SnGaMg5 (P4/mmm)
functional: DFT (LDA)
DOS within ~0.4 eV of EF: 0.322 states/eV per atom

Ca5MgTe6 (C2/m)
functional: DFT-PBEsol
atomic volume: 30.4 Å³ per atom

SrY2Te4 (P2/m), neutral Y vacancy (site 1 of 2), 28-atom cell
functional: mBEEF
remark: doubtful
total magnetization of the cell: 1.006 μB
largest local magnetic moment (spin contribution): 0.113 μB

NiIr3La2P4 (P-4m2), neutral point defect P_{Ni}, 40-atom supercell, referenced to the pure elements
functional: r2SCAN+rVV10
remark: doubtful: it includes the strain energy of another functional's geometry
formation energy E_f: 0.28 eV

Ca2Pt3Cu (R-3m)
functional: SevenNet-0 (machine-learned potential)
G_Hill: 33.80 GPa
aggregate Young's modulus Y (VRH): 92.78 GPa
second-order elastic constant C11: 194.7 GPa
second-order elastic constant C12: 110.1 GPa
second-order elastic constant C13: 82.59 GPa
second-order elastic constant C33: 163.9 GPa

RhSr2(111) (Fm-3m), film thickness 8.3 Å
functional: HISS
work function φ: 2.36 eV

ordered Hf0.25Zr0.75Bi (Pmmn), point defect Na_{Hf}, sublattice concentration 1/4
functional: BEEF-vdW
remark: doubtful: it includes the strain energy of another functional's geometry
substitutional energy: 0.77 eV

Ag4LaCa2Ba (R-3m)
functional: DFT-PBEsol
DOS within ~0.4 eV of EF: 0.692 states/eV per atom